Computed values

| formula | method | remark | computed bandgap (slab calculation) [eV] |
|---|---|---|---|
| amorphous SiO2/largely crystalline HfO2 with an oxide layer of 75% La and 25% B | r²SCAN with HSE06's opening | a learned potential made the glass | 5.064 |
| amorphous SiO2/largely crystalline HfO2 with an oxide layer of 75% Al and 25% Ge | r²SCAN with HSE06's opening | a learned potential made the glass | 4.925 |
| amorphous SiO2/largely crystalline HfO2 with a mixed oxide layer of 50% Al and 50% Y | r²SCAN with HSE06's opening | a learned potential made the glass | 5.025 |
| amorphous SiO2/largely crystalline HfO2 with an oxide layer of 50% Ga and 50% Zr | r²SCAN with HSE06's opening | a learned potential made the glass | 5.101 |
| amorphous SiO2/largely crystalline HfO2 with an oxide layer of 50% C and 50% Ca | r²SCAN with HSE06's opening | a learned potential made the glass | 4.893 |
| amorphous SiO2/largely crystalline HfO2 with a mixed oxide layer of 75% Yb and 25% Ti | r²SCAN with HSE06's opening | a learned potential made the glass; 4f levels left out | 4.384 |
| amorphous SiO2/largely crystalline HfO2 with a mixed oxide layer of 50% Cs and 50% Hg | r²SCAN with HSE06's opening | a learned potential made the glass | 3.012 |
| amorphous SiO2/largely crystalline HfO2 with a mixed oxide layer of 75% Ti and 25% W | r²SCAN with HSE06's opening | a learned potential made the glass | 3.989 |